Simulation summary

Task: estimate the HSE06 result for a (110) slab of Rb-Au-Pb compound Rb<sub>3</sub>AuPb<sub>4</sub> (space group Pmmn) (top layer a half layer of Rb, then Rb and Pb, from the bulk band edges).
Answer: E<sub>vac</sub> − E<sub>CBM</sub> 1.80 eV